- orthorhombic Sc-Cu-Sn compound Sc12Cu5Sn [Immm, orthorhombic]: r²SCAN electrons per atom (filled shells, Sc 3d) 1.9, band centre from the Fermi level (filled shells, Sc 3d) -1.34 eV, electrons per atom (filled shells, Cu 3d) 9.6, band centre from the Fermi level (filled shells, Cu 3d) -3.63 eV, electrons per atom (filled shells, Sn 5s) 1.4, band centre from the Fermi level (filled shells, Sn 5s) -7.97 eV
- monoclinic calcium manganese bromide (CaMnBr4) [C2/m, monoclinic]: r2SCAN+U+rVV10 electron effective mass 1.90 m_e
- hexagonal Mg-Cu-Zn compound Mg2Cu3Zn [P6_3/mmc, hexagonal]: r²SCAN formation energy -0.17 eV/atom
- tetragonal Mn-Co-Pt compound Mn4CoPt15 [P4/mmm, tetragonal]: r²SCAN plasma frequency 5.45 eV, rms Fermi velocity 4.82 ×10⁵ m/s, resistivity times mean free path 8.98 ×10⁻¹⁶ Ω m², lowest plasma frequency 5.11 eV, highest plasma frequency 5.62 eV, resistivity times mean free path along best axis 8.46 ×10⁻¹⁶ Ω m²
- tetragonal V-Ru-Ga compound VRu4Ga3 [I4/mmm, tetragonal]: r²SCAN states at the Fermi level 0.66 per eV per atom
- monoclinic lithium uranium sulfide (Li4US4) [C2/m, monoclinic]: r²SCAN formation energy -1.61 eV/atom
- orthorhombic EuP6N12H4 [Fmm2, orthorhombic]: r²SCAN quadrupole coupling size (H) 0.233 MHz, highest NQR line (H) 0.185 MHz
- PdCu2Zn [P4/mmm]: r²SCAN states at the Fermi level 0.20 per eV per atom
- orthorhombic barium copper vanadium telluride (BaCuVTe3) [Cmcm, orthorhombic]: r2SCAN+rVV10 field gradient Vzz (Ba) -0.22 ×10²¹ V/m², field gradient's asymmetry (Ba) 0.45, quadrupole coupling size (Ba) 1.26 MHz, highest NQR line (Ba) 0.653 MHz, field gradient Vzz (Cu) -1.44 ×10²¹ V/m², field gradient's asymmetry (Cu) 0.92
- half-Heusler TiPdSn: r²SCAN electrons per atom (filled shells, Sn 5p) 3.1, band centre from the valence band top (filled shells, Sn 5p) -2.55 eV
- cubic silver tantalum selenide (Ag3TaSe4) [P-43m, cubic]: r2SCAN+rVV10 shear modulus 9.5 GPa, Young's modulus 25.1 GPa, Poisson ratio 0.32, density 5.85 g/cm³, hydrostatic bulk modulus 23.6 GPa, universal anisotropy index 1.9
- Cr3CoB3 [Cmcm]: r²SCAN field gradient Vzz (Co) 0.84 ×10²¹ V/m², field gradient's asymmetry (Co) 0.67, quadrupole coupling size (Co) 8.49 MHz, highest NQR line (Co) 1.73 MHz
- orthorhombic La-Cu-Sn compound La2Cu2Sn [Cmmm, orthorhombic]: r²SCAN reflectance (450 nm) 51 %, reflectance (550 nm) 49 %, reflectance (633 nm) 49 %, reflectance (650 nm) 49 %
- rhombohedral Hf-Fe-Co-Ga compound HfFe3Co8Ga4 [R-3m, rhombohedral]: r²SCAN states at Fermi level with spin-orbit coupling 0.42 per eV per atom
- Y6Zn2In [Immm]: r²SCAN electrons per atom (filled shells, Y 4d) 2.1, band centre from the Fermi level (filled shells, Y 4d) -1.19 eV, electrons per atom (filled shells, Zn 3d) 9.9, band centre from the Fermi level (filled shells, Zn 3d) -7.15 eV, electrons per atom (filled shells, In 5s) 1.2, band centre from the Fermi level (filled shells, In 5s) -5.66 eV
- TiMnSn [P63/mmc]: r²SCAN permittivity at 633 nm (ε1) 4.7, permittivity at 633 nm (ε2) 17
- triclinic C17H13BrN4O2 [P-1, triclinic]: r2SCAN+rVV10 volume 9.8 Å³/atom
- monoclinic AsP3 [Cm, monoclinic]: r2SCAN+rVV10 electrons per atom (filled shells, As 4s) 1.7, band centre from the valence band top (filled shells, As 4s) -11.27 eV, electrons per atom (filled shells, As 4p) 3.1, band centre from the valence band top (filled shells, As 4p) -4.66 eV, electrons per atom (filled shells, P 3p) 3.3, band centre from the valence band top (filled shells, P 3p) -4.74 eV
- tetragonal calcium bismuth antimonide (Ca8BiSb5) [I-4, tetragonal]: r2SCAN+rVV10 electrons per atom (filled shells, Sb 5p) 4.8, band centre from the Fermi level (filled shells, Sb 5p) -1.34 eV
- L10 FeAu: r²SCAN bulk modulus 159 GPa
- triclinic Ba2HTeO6 [P1, triclinic]: r2SCAN shifted to the HSE06 gap refractive index at long wavelengths 1.86, electronic permittivity 3.47, refractive index at 589 nm 1.94, birefringence at long wavelengths 0.227, birefringence at 589 nm 0.326, onset of direct absorption at 1 per μm 2.53 eV
- cubic Mn-Pt-Cu compound MnPt6Cu [Fm-3m, cubic]: r²SCAN sizes of spin moments (with spin-orbit coupling, Mn) 4.05 μB
- C5H7BrO2Pd [P-1]: HSE06 theoretical band gap 3.67 eV
- Hf2Co3 [Cmce]: r²SCAN states at the Fermi level per eV per atom of its element (Hf 5d) 0.63, states at the Fermi level per eV per atom of its element (Co 3d) 0.64